First-principles data

We ran DFT-r2SCAN on YIr6Ge3Si in P-6m2, hexagonal and found that its a is 7.115 Å and its lattice parameter c is 3.854 Å.

We ran DFT-r2SCAN on V3W5 in Im-3m and found that its a is 6.191 Å.

We ran DFT-r2SCAN on the point defect Mo_Ta (site 4 of 5) in Ta5NbC3 in P3m1, trigonal (1 in 20) and found that its a is 3.111 Å, its lattice parameter c is 14.81 Å, its average nearest-neighbor distance at the 3-coordinate dopant site is 2.157 Å and its relative change in mean atomic volume is -0.424 %.

When the point defect Ru_Co (site 2 of 9) in Co9Ag7 in P3m1, trigonal (3.7% Ru) is calculated with DFT-PBEsol, the a is 2.660 Å, the lattice parameter c is 34.82 Å, the average nearest-neighbor distance at the 12-coordinate dopant site is 2.715 Å and the relative change in mean atomic volume is 0.182 %.

We ran DFT-r2SCAN on a vanadium dopant on a platinum site in cooperite (PtS) (1 in 16) and found that its a is 3.495 Å, its lattice parameter c is 6.157 Å, its average nearest-neighbor distance at the 4-coordinate dopant site is 2.410 Å and its relative change in mean atomic volume is 0.680 %.

We ran DFT-r2SCAN on Pt4Cu3Al in C2/m and found that its a is 5.618 Å, its length of lattice vector b is 5.615 Å, its lattice parameter c is 7.441 Å, its theoretical density is 15.24 g cm⁻³, its mean nearest-neighbor separation is 2.619 Å and its angle between the a and c axes of the conventional cell is 112.1 deg.

When the point defect Cl_I in CsCaI3 in R-3c, rhombohedral (1 in 18) is calculated with DFT-HSE06 (remark: doubtful: the cells may differ in a second way, such as a distortion that only some of them made, so their differences needn't come from the stated change), the a is 8.714 Å, the lattice parameter c is 21.16 Å and the relative change in mean atomic volume is -2.233 %.

When the point defect Sc_Sr (9-fold site) in Ruddlesden–Popper Sr3V2O7 (1 in 12) is calculated with DFT-r2SCAN, the a is 3.846 Å, the lattice parameter c is 20.05 Å, the average nearest-neighbor distance at the 9-coordinate dopant site is 2.541 Å and the relative change in mean atomic volume is 0.784 %.

When Y2Co2Ga in C2/m, monoclinic is calculated with DFT-PBEsol, the a is 3.702 Å, the length of lattice vector b is 12.85 Å and the lattice parameter c is 3.847 Å.

When the point defect Cu_Mn in MnFeSi2 in Fm-3m, cubic (1 in 8) is calculated with DFT-r2SCAN, the a is 5.503 Å, the average nearest-neighbor distance at the 8-coordinate dopant site is 2.478 Å and the relative change in mean atomic volume is 0.852 %.

We ran DFT-r2SCAN on the point defect Sn_V in scheelite-type LuVO4 (1 in 4) and found that its a is 5.048 Å, its lattice parameter c is 10.95 Å, its average nearest-neighbor distance at the 4-coordinate dopant site is 1.954 Å and its relative change in mean atomic volume is 2.743 %.

We ran DFT-r2SCAN on the point defect Au_Sn in L12 Pt3Sn in Pm-3m, cubic (1 in 8) and found that its a is 4.019 Å, its average nearest-neighbor distance at the 12-coordinate dopant site is 2.856 Å and its relative change in mean atomic volume is -0.450 %.

When Nb2Pd in I4/mcm is calculated with DFT-r2SCAN, the a is 6.372 Å, the lattice parameter c is 5.152 Å, the theoretical density is 9.279 g cm⁻³, the mean nearest-neighbor separation is 2.664 Å and the minimum interatomic distance is 2.576 Å.

When RbVN2 in I-42d, tetragonal is calculated with DFT-PBEsol, the a is 5.738 Å, the lattice parameter c is 8.172 Å, the theoretical density is 4.059 g cm⁻³, the mean nearest-neighbor separation is 2.118 Å and the avg. distance from Rb to its 20 NNs is 3.437 Å.

When the point defect Pd_Cu (4-fold site) in La2Cu3AuAs4 in C222, orthorhombic (1 in 9) is calculated with DFT-r2SCAN, the a is 6.278 Å, the length of lattice vector b is 6.264 Å, the lattice parameter c is 9.817 Å, the average nearest-neighbor distance at the 4-coordinate dopant site is 2.723 Å and the relative change in mean atomic volume is 0.139 %.

We ran DFT-HSE06 on Pd substituting for Si in orthorhombic ZnSiN2 in Pna21 (1 in 8) and found that its a is 5.324 Å, its length of lattice vector b is 6.274 Å, its lattice parameter c is 5.071 Å, its average nearest-neighbor distance at the 4-coordinate dopant site is 1.997 Å and its relative change in mean atomic volume is 2.827 %.